First-principles data

G0W0@r²SCAN gives PbSe2 (space group I4/mcm) a band narrowing at E$_{F}$ from r2SCAN to G0W0 of -20 %, a r2SCAN+G0W0 occupied QP bandwidth of 6.10 eV and a G_0W_0(r²SCAN) QP spectral weight Z at the Fermi energy of 0.751.
G0W0@r²SCAN gives Ca$_{3}$Al$_{2}$Ge$_{2}$ (space group No. 71) a band narrowing at E$_{F}$ from r2SCAN to G0W0 of -11 %, a r2SCAN+G0W0 occupied QP bandwidth of 6.64 eV and a G_0W_0(r²SCAN) QP spectral weight Z at the Fermi energy of 0.682.
G0W0@r²SCAN gives SrCaTiNbO$_{6}$ (space group No. 216) a band narrowing at E$_{F}$ from r2SCAN to G0W0 of 7 %, a r2SCAN+G0W0 occupied QP bandwidth of 0.57 eV and a G_0W_0(r²SCAN) QP spectral weight Z at the Fermi energy of 0.602.
G0W0@r²SCAN predicts that Chevrel-phase Mo$_{3}$Te$_{4}$ has a band narrowing at E$_{F}$ from r2SCAN to G0W0 of 1 %, a r2SCAN+G0W0 occupied QP bandwidth of 5.22 eV and a G_0W_0(r²SCAN) QP spectral weight Z at the Fermi energy of 0.674.